DFT results

* CsCuBr3 [C2221]: MACE-MPA-0 (machine-learned potential) ΔH_f -1.08 eV per atom
* HfTiN2 [P-6m2]: GGA-PBE ΔH_f -1.63 eV per atom
* Au2CuInBi [P3m1]: r²SCAN ΔH_f 0.00 eV per atom
* FeNi2Sn3 [Cmmm]: AM05 ΔH_f -0.21 eV per atom
* SnCSi2Se8 [P3m1]: GGA-PBEsol ΔH_f 0.39 eV per atom
* zinc blende GeC [F-43m]: r²SCAN ΔH_f 0.31 eV per atom
* HfSn2S2Se4 [P3m1]: LDA (remark: doubtful: it includes the strain energy of another functional's geometry) ΔH_f -0.75 eV per atom
* Pb2HfTiO6 [Fm-3m]: GGA-PBEsol ΔH_f -2.52 eV per atom
* In2GaAlSe6 [R3]: MACE-MPA-0 (machine-learned potential) ΔH_f -0.50 eV per atom
* NaBBr4 [Cmcm]: AM05 (remark: doubtful: it includes the strain energy of another functional's geometry) ΔH_f -0.89 eV per atom
* AgVS3 [R3c]: MACE-MPA-0 (machine-learned potential) ΔH_f -0.37 eV per atom
* Mn2NiP2O8 [P21/c]: PBE+U ΔH_f -2.39 eV per atom
* NaLaVO4 [I4mm], ferromagnetic configuration: GGA-PBE ΔH_f -2.66 eV per atom
* ZrCuSi2 [P4/nmm]: PET-OMat-S (machine-learned potential) ΔH_f -0.52 eV per atom
* rock-salt LaTe [Fm-3m]: GGA-PBEsol ΔH_f -1.56 eV per atom [measured: formation enthalpy = -279.2 kJ/mol (298 K, Knudsen effusion mass spectrometry)]
* LuIn2Al [P4/mmm]: revTPSS (remark: doubtful: it includes the strain energy of another functional's geometry) ΔH_f -0.37 eV per atom